Formula	Symmetry	Method	ΔHf [eV atom⁻¹]	experimental value
triclinic Cd₂₁PtSe₂₂	P1̄	HSE06	-0.59	-
trigonal Nb₂Mo₃Ni₇P₁₁S₂	P3m1	r2SCAN	-0.67	-
monoclinic Sc₇In₃S₁₂	Cm	r2SCAN+rVV10	-1.82	-
Al3GeSe2	P3m1	r2SCAN	-0.47	-
Zr5ZnSb2	C2	r2SCAN+rVV10	-0.66	-
Y3O3ClF2	P-3m1	r2SCAN+rVV10	-3.97	-
Ni3InGa3	P-3m1	r2SCAN	-0.28	-
α-CuInSe₂	-	r2SCAN+rVV10	-0.54	formation enthalpy -200 kJ/mol